formula; symmetry; theory; formation energy [eV per atom]
Mg2Ga2PN5; No. 1; r2SCAN+rVV10; -0.97
Nb7Ge; F4132; r²SCAN; -0.20
C3Sb4; No. 2; r2SCAN+rVV10; 0.03
Ti2Co2In; No. 127; r²SCAN; -0.26
MgIrAs2Se6; P21; r2SCAN+rVV10; -0.46
Ni(OH)F; R3m; r2SCAN+U+rVV10; -1.61
Rh2OS2; No. 165; r2SCAN+rVV10; -0.67
Ag5SbPON; No. 1; r2SCAN+rVV10; -0.40